an O vacancy holding two H in amorphous In-Zn oxide (In:Zn = 1:3)
functional: HISS
remark: a learned potential made the glass; not checked against measurements
reaction energy per H for filling the vacancy with H from H2(g), standard deviation over sites (q = 0 empty, q = 0 filled, E_F at CBM): 0.25 eV
reaction energy per H for filling the vacancy with H from H2(g), standard deviation over sites (q = +2 empty, q = 0 filled, E_F at CBM): 0.35 eV

H-occupied O vacancy in amorphous In-Zn oxide with In:Zn = 5:1
functional: DFT-HSE06
remark: a learned potential made the glass; not checked against measurements
reaction energy per H for filling the vacancy with H from H2(g), standard deviation over sites (q = +2 empty, q = +1 filled, E_F at CBM): 0.50 eV
reaction energy per H for filling the vacancy with H from H2(g), standard deviation over sites (q = 0 empty, q = +1 filled, E_F at CBM): 0.60 eV

O vacancy occupied by two H in amorphous In-Zn oxide with In:Zn = 1:2
functional: DFT-HSE06
remark: a learned potential made the glass; not checked against measurements
reaction energy per H for filling the vacancy with H from H2(g), standard deviation over sites (q = 0 empty, q = 0 filled, E_F at CBM): 0.06 eV
reaction energy per H for filling the vacancy with H from H2(g), standard deviation over sites (q = +2 empty, q = 0 filled, E_F at CBM): 0.60 eV